r2SCAN meta-GGA run on Σ5(310) GB in Cu with interstitial O at site 1 finished: grain boundary excess volume = 0.710 Å, specific resistance γR = 0.947 fΩ m²
LDA (CP2K, on a learned potential's structure) run on Σ5(310) grain boundary in Mo with C in hole 1 and C in hole 3 and S for its roomy atom and S for its tight atom, in a 3-fold cell finished: specific resistance γR = 1.250 fΩ m²